Li2MnUSe4 (P2/m); DFT (r2SCAN); d_NN(Li–Se) 2.76 angstrom; d_NN(Mn–Se) 2.76 angstrom; d_NN(U–Se) 2.78 angstrom
MgF2 (Imma); DFT (r2SCAN); d_NN(Mg–F) 1.87 angstrom
Ag3Mn4ZrO12 (Im-3); r2SCAN+U; d_NN(Mn–O) 1.94 angstrom; d_NN(Ag–O) 2.15 angstrom; d_NN(Zr–O) 2.46 angstrom
ordered K₀.₅Na₀.₅O₃ (No. 2); DFT (r2SCAN); O–O nearest-neighbor distance 1.27 angstrom; d_NN(Na–O) 2.42 angstrom; d_NN(K–O) 2.68 angstrom
Cm₂OS₂ (No. 14); DFT (r2SCAN); Cm–O nearest-neighbor distance 2.31 angstrom; Cm–S nearest-neighbor distance 2.82 angstrom
Cd1 Cl3 F1 Rb2 (No. 71); r2SCAN+rVV10; d_NN(Cd–F) 2.21 angstrom; d_NN(Cd–Cl) 2.58 angstrom; d_NN(Rb–Cl) 3.24 angstrom
Be1 Hf1 Te1 (No. 63); r2SCAN+rVV10; Be–Be nearest-neighbor distance 2.09 angstrom; d_NN(Be–Te) 2.38 angstrom; d_NN(Be–Hf) 2.60 angstrom
Pt1 Sc6 Se5 (No. 12); DFT (r2SCAN); d_NN(Pt–Sc) 2.60 angstrom; d_NN(Sc–Se) 2.75 angstrom
As2 Cs2 Li1 Sc1 (No. 72); r2SCAN+rVV10; d_NN(Sc–As) 2.66 angstrom; d_NN(Li–As) 2.81 angstrom; d_NN(Cs–As) 3.61 angstrom
Ba2Mg4Ga3Al (P-4m2); DFT (r2SCAN); d_NN(Mg–Ga) 2.79 angstrom; d_NN(Mg–Al) 2.83 angstrom; d_NN(Ba–Mg) 3.62 angstrom
Fr2 Gd1 I6 K1 (No. 225); r2SCAN+rVV10; d_NN(Gd–I) 3.02 angstrom; d_NN(K–I) 3.27 angstrom; d_NN(Fr–I) 4.45 angstrom
Ba3InBi3 (P63/m); r2SCAN+rVV10; d_NN(In–Bi) 2.86 angstrom; d_NN(Ba–Bi) 3.46 angstrom
Ca2 Cl3 Ge1 La1 S4 (No. 36); DFT (r2SCAN); d_NN(Ge–S) 2.21 angstrom; d_NN(Ca–Cl) 2.74 angstrom; d_NN(La–S) 2.87 angstrom
As1 Ru1 Ta1 (No. 62); DFT (r2SCAN); d_NN(Ru–As) 2.43 angstrom; d_NN(Ta–As) 2.68 angstrom
Ni3 Sc1 (No. 166); DFT (r2SCAN); Ni–Ni nearest-neighbor distance 2.36 angstrom; d_NN(Sc–Ni) 2.72 angstrom
Ba1 O7 Ti2 Zn2 (No. 44); DFT (r2SCAN); d_NN(Ti–O) 1.78 angstrom; d_NN(Zn–O) 1.99 angstrom; d_NN(Ba–O) 2.72 angstrom
Al1 Au2 Mn1 (No. 123); DFT (r2SCAN); d_NN(Au–Al) 2.76 angstrom; d_NN(Au–Mn) 2.76 angstrom
MoRh3Pt12 (P4/mmm); DFT (r2SCAN); d_NN(Rh–Pt) 2.74 angstrom; d_NN(Mo–Pt) 2.75 angstrom; Pt–Pt nearest-neighbor distance 2.75 angstrom
Cl1 Se4 Tc3 (No. 2); r2SCAN+rVV10; d_NN(Tc–Cl) 2.36 angstrom; d_NN(Tc–Se) 2.48 angstrom
Al1 Cd3 Pt4 (No. 123); DFT (r2SCAN); d_NN(Pt–Al) 2.60 angstrom; d_NN(Pt–Cd) 2.85 angstrom
Au1 Nb6 Pd1 (No. 65); DFT (r2SCAN); d_NN(Nb–Pd) 2.80 angstrom; Nb–Nb nearest-neighbor distance 2.82 angstrom; d_NN(Nb–Au) 2.83 angstrom
O7 Ti2 Tl2 (No. 12); DFT (r2SCAN); d_NN(Ti–O) 1.81 angstrom; d_NN(Tl–O) 2.20 angstrom
As2 Se1 Y3 (No. 164); DFT (r2SCAN); d_NN(Y–As) 2.83 angstrom; d_NN(Y–Se) 2.97 angstrom
Cl6 F2 Sr1 (No. 2); r2SCAN+rVV10; Cl–Cl nearest-neighbor distance 2.01 angstrom; d_NN(Sr–F) 2.41 angstrom